DFT results

| Compound | Case | Theory | Remark | Result |
|---|---|---|---|---|
| hydroxylated monoclinic HfO₂(1̄11) with terminal and bridging OH densities of 2.3 and 2.3 nm⁻² respectively | band of the Ru-O stretch of OH bonded to Hf and Ru (mixed with the bend of OH bonded to Hf and Ru; one mode per cell) at the reacting site after the step O-H* + Ru(EtCp)(dmpd) → O-Ru(EtCp)* + Hdmpd (dmpd = 2,4-dimethylpentadienyl), 1.3 nm² cell | r2SCAN+rVV10 | such values missed their lab check in r2SCAN+rVV10; the product may have lower forms; less sure, as it couples to atoms that were held | harmonic wavenumber 495 1/cm |
| alpha-quartz silica | pair made of a Hf-for-Si substitution and F in an interstitial position, net spin 0 μB at charge +1 and 1 μB at charge 0, in a metastable form at charge 0 | DD-r2SCAN | it has rearranged away from the named sites; the same atoms are lower as another defect; a lower electronic state was found; one vibration describes it poorly; such values missed their lab check | Huang–Rhys factor in charge state +1, starting from the geometry of charge state 0 130; effective phonon energy ħΩ in charge state +1, along the +1/0 configuration coordinate 25 meV; Huang–Rhys factor in charge state 0, starting from the geometry of charge state +1 270; effective phonon energy ħΩ in charge state 0, along the +1/0 configuration coordinate 28 meV |